an adatom of Ni on free-standing monolayer 2H-WTe2
functional: rev-vdW-DF2
most stable charge with Fermi level in mid gap: 0.00 e

the aqueous conversion of [Mg(C2H4NO2)(OH)(H2O)3] (octahedral, singlet, ligand bound by 1 amine N and 1 carboxyl O) to [Mg(C2H4NO2)(OH)(H2O)4] (octahedral, singlet, ligand bound by 1 carboxyl O), balanced by liquid water; ligand, in any protonation state: glycinate
functional: LC-ωPBE-D3(BJ)/SMD//B3LYP-D4 with no outer waters
remark: not checked against measurements
standard Gibbs energy change at 25 °C: 23.2 kJ/mol

otherwise bare GaSb(110), reaction H* + H* → H2(g) (recombinative desorption) at two top atoms that face each other across a trough (Ga-H and Sb-H), 1.58 nm² slab cell
functional: RPBE//r²SCAN+rVV10
remark: not checked against measurements
reaction energy (to the separated products): -0.63 eV
reaction energy (to the adsorbed products, before desorption): -0.57 eV
desorption energy of the gaseous product: -0.06 eV

clean Al(111), band of the Al-Cl stretch of Cl bonded to Al and Mo (the higher in wavenumber of 2 such; 2 modes per cell) at the reacting site after the step MoCl4* → MoCl3* + Cl* (earlier: MoCl5 dissociates at its bond to Cl), lateral cell size 1.1 nm²
functional: r²SCAN+rVV10
remark: the product may have lower forms
mean length of the stretching bonds: 2.196 Å
Cartesian force constant between the bond's two atoms (along the bond): 9.0 eV/Å²

aluminum nitride (AlN), sulfur atom occupying a nitrogen lattice site complexed with a hafnium atom occupying an aluminum lattice site, charge +1, spin 1/2, about Cs symmetry, nucleus: Al with 4 N at 1.86 to 1.90 Å, 3.23 Å from the atom with the most spin, mean of 2 alike
functional: r²SCAN on HSE06 geometries
remark: the isotropic part lacks core polarization
isotropic ²⁷Al hyperfine coupling a: 4.30 MHz
axial ²⁷Al hyperfine coupling b (A∥ = a + 2b): 0.79 MHz

the reaction Si2H6* → 2 SiH3* on Mo(110) precovered with 2.3 (Cp) per nm², 1.75 nm² cell
functional: harmonic transition-state theory on optB88-vdW//rev-vdW-DF2
remark: the same calculation in rev-vdW-DF2 missed its lab check on clean surfaces' barriers; an adsorbed state may be short-lived; it may split as it lands; the path may rise further; only an estimate, as no saddle converged
log10 of the forward rate constant in s⁻¹ (200 °C): 11.9
log10 of the forward rate constant in s⁻¹ (300 °C): 11.9
log10 of the forward rate constant in s⁻¹ (400 °C): 11.9

amorphous SiO2 with 4.1 OH per nm², band of the bend of OH bonded to Hf and Si (mixed with the Si-O stretch of O bonded to Hf and Si; the higher in wavenumber of 2 such; one mode per cell) at the reacting site after the step (O)2HfCl2* + H2O → (O)2HfCl(OH)* + HCl (earlier: HfCl4 binds at O-H and loses Cl as HCl, then the grafted group loses Cl as HCl to another O-H), 1.5 nm² cell
functional: PBEsol
remark: such values missed their lab check in r2SCAN+rVV10; one small patch, and a learned potential made the glass; the product may have lower forms
harmonic wavenumber: 963 cm-1

boron phosphide stacked AbA Ba on MoSSe whose Se, Mo and S planes run from the bottom up, stacking sequence read from the bottom up, capital letters denote anions, lattice-matched by strain
functional: optB86b-vdW
remark: not checked against measurements
valence band maximum relative to the vacuum above: -5.314 eV
conduction band minimum relative to the vacuum above: -4.360 eV

tungsten (W) (Im-3m), vacancy-mediated potassium diffusion, occupying the W lattice site, associated with a missing W atom
functional: r2SCAN
remark: not checked against measurements
migration barrier (in all three dimensions): 2.53 eV
top of the highest hop in which the guest moves (above the lowest guest-vacancy pair): 0.02 eV
solute-vacancy binding energy (positive if they attract): 1.42 eV

a-HfO2/a-SiO2 stack, interstitial O (charge +2; 5.4 Å into the amorphous HfO2 from the interface; nearest its centre are O at 0.0 Å, O at 1.4 Å and O at 1.4 Å) in a stack
functional: PBEsol on HSE06 geometries
remark: atoms' shifts narrowly missed their lab check; one small model of the interface; includes a wider rearrangement of the stack
initial-state O 1s binding-energy shift caused by the defect (one atom 2.9 Å from the defect's centre): -0.10 eV
initial-state Hf 4f binding-energy shift caused by the defect (one atom 3.1 Å from the defect's centre, the lower in value of 2 sorts there): 0.08 eV
initial-state Hf 4f binding-energy shift caused by the defect (one atom 3.1 Å from the defect's centre, the higher in value of 2 sorts there): 0.15 eV
initial-state O 1s binding-energy shift caused by the defect (one atom 3.2 Å from the defect's centre, the lower in value of 2 sorts there): -0.01 eV
initial-state O 1s binding-energy shift caused by the defect (one atom 3.2 Å from the defect's centre, the higher in value of 2 sorts there): 0.21 eV
initial-state Hf 4f binding-energy shift caused by the defect (one atom 3.3 Å from the defect's centre, the lower in value of 2 sorts there): 0.11 eV

distorted cubic TaN(100) without adsorbates, surface N atom (bonded to 5 Ta, and to Ta of the adsorbate; 0.6 Å below the adsorbate-free surface's top heavy atom) beside intact adsorbed TaCl5, adsorbed at an areal density of 0.65/nm²
functional: RPBE ΔSCF on r²SCAN+rVV10 geometries
remark: its lab check passed, but had no case like this; the thin slab distorts; the surface is metastable, as it has a lower form; the slab is probably too thin, so it may be 0.4 eV off
core-level N 1s binding energy (from the Fermi level, calibrated to one measured line): 398.08 eV
core-level N 1s binding-energy shift (relative to the substrate's own line): -0.37 eV

clean Pd(111), F atom (bonded to 3 Pd of the surface) of the adsorbed product of the step WF6 → WF5* + F*, adsorbed at an areal density of 0.95/nm²
functional: r²SCAN+rVV10
remark: the product may have lower forms
bond length F-Pd (to the surface): 2.22 Å
height above the adsorbate-free surface's top heavy atom: 1.5 Å

bare Si(111), with adatoms and rest atoms (2×2), surface Si atom (bonded to 3 Si, and to C of the adsorbate; 0.2 Å above the adsorbate-free surface's top heavy atom) beside intact adsorbed aniline, coverage 0.65 per nm²
functional: r²SCAN+rVV10
remark: the real surface's full reconstruction is left out
shortest bond length Si-Si: 2.43 Å
longest bond length Si-Si: 2.59 Å
bond length Si-C (to the adsorbate): 2.01 Å

the reaction Hf(NH3)Br2* → Hf(NH3)Br* + Br* on Hf/N-terminated HfN(100)
functional: rev-vdW-DF2
Hf-Br distance in the transition state (breaking bond): 3.78 Å
magnitude of the transition state's imaginary frequency (rigid slab): 35 cm-1
net Bader charge on the adsorbate in the transition state: -0.50 e
zero-point correction to the forward barrier: -0.02 eV

CdTe (F-43m) with P on 3.12% of the Te sites (4.5×10²⁰ cm⁻³), periodic array of neutral dopants, at the undoped r2SCAN+rVV10 lattice, no spin-orbit coupling
functional: TASK on r²SCAN geometries
remark: not checked against measurements
dopant scattering potential for holes (rms matrix element times cell volume, between states 0.48 Å⁻¹ apart and 0.18 eV from the band edge): 53 eV Å³

antiferrodistortive STO, cobalt atom occupying a titanium lattice site, net magnetization 4 μB (q = -1), 3 μB (q = -2)
functional: r2SCAN
remark: the spin is unsure; a lower electronic state was found; depends on the cell's size; may include a distortion of the host itself; such energies were too low in their lab check
vertical emission energy if radiative (electron capture at charge -1): 0.17 eV
vertical photoionization energy (electron release from charge -2): 1.66 eV
vertical emission energy if radiative (hole capture at charge -2): 0.64 eV
vertical photoionization energy (hole release from charge -1): 2.13 eV